Simulation summary

Sr2MnTiO6 in P4/mmm was studied in r2SCAN+U, where its largest atomic moment equals 2.53 μB, its magnetisation equals 0.00 T and its lead of parallel spins over the best other order equals -47 meV per magnetic atom.

Within r²SCAN, RhIrPt in P4mm, #99 is found to have a density of 18.85 g/cm³, an energy above competing phases of -7 meV/atom, a cohesive energy of 6.11 eV/atom and a states at Fermi level of 1.17 per eV per atom.